{"formula": "HCl adsorbed on Rh(211) precovered with 5.6 Cl per nm²", "case": "1.07 nm² cell", "xc": "rev-vdW-DF2", "d_min(Cl–Rh), adsorbate Cl to surface Rh [Å]": 2.52, "Cl–H bond length in the adsorbate [Å]": 1.33}